{"compound": "interstitial H in a non-crystalline In-Ga-Zn mixed oxide (In:Ga:Zn = 1:1:4 by moles of metal)", "system": "simulation cell of 156 atoms, sample ID 5", "method": "HSE06 + transition-state theory with r2SCAN prefactors", "remark": "a learned potential made the glass; the activation energy is too high, to judge by measurements", "log10 of the defect diffusion coefficient in cm²/s for charge state +1 at 100 °C": -18.7, "log10 of the defect diffusion coefficient in cm²/s for charge state +1 at 200 °C": -14.8, "log10 of the defect diffusion coefficient in cm²/s for charge state +1 at 300 °C": -12.3, "log10 of the defect diffusion coefficient in cm²/s for charge state +1 at 400 °C": -10.6}
{"compound": "α-quartz silicon dioxide", "system": "substitutional magnesium on the silicon site neighboring a missing oxygen atom (MgSi–VO), charge +1, spin 1/2, about C1 symmetry, nucleus: O with 1 Si at 1.57 Å and 1 Mg at 1.80 Å, 3.14 Å from the atom with the most spin", "method": "DD-PBE0 on HSE06 geometries", "remark": "HSE06, which gave the structure, may spread the hole too far", "¹⁷O hyperfine coupling (A_xx + A_yy + A_zz)/3 [MHz]": -0.66, "oxygen-17 anisotropic hyperfine constant b, defined by A∥ = a + 2b [MHz]": -1.82, "¹⁷O C_Q [MHz]": -3.05, "net spin within the atom's Voronoi cell [electrons]": 0.009}
{"compound": "gas-phase dissociative attachment (e + Al(SiH3)2 → SiH3⁻ + Al(SiH3))", "method": "CCSD(T)//ωB97X-D3(BJ)", "remark": "not checked against measurements", "thermodynamic threshold energy at 0 K [eV]": 0.25}
{"compound": "CuAu-ordered Ga0.5Al0.5As", "space_group": "P-4m2, tetragonal", "system": "magnesium interstitial defect (Mg_i), ordered phase of the alloy", "method": "DD-RSH-CAM", "remark": "the guest may have taken a host atom's site", "shortest Mg–As bond length, q = 0 [Å]": 2.45}